DFT results

## La3Ru in Pnma
TASK results
DOS within ~0.4 eV of E_F: 0.921 states/eV per atom

## Pt5Pd7 in Cm, point defect V_Pd (q = 0) (site 2 of 7), 36-atom cell
HSE06 hybrid DFT results
DOS within ~0.4 eV of E_F: 1.148 states/eV per atom

## YTaCo4B4 in P4/mmm, neutral Y-on-Co antisite, 40-atom cell
HSE12s results
DOS within ~0.4 eV of E_F: 0.320 states/eV per atom

## MgSc3N in P1, neutral Sc vacancy (site 2 of 6), 30-atom cell
r2SCAN meta-GGA results
DOS within ~0.4 eV of E_F: 0.909 states/eV per atom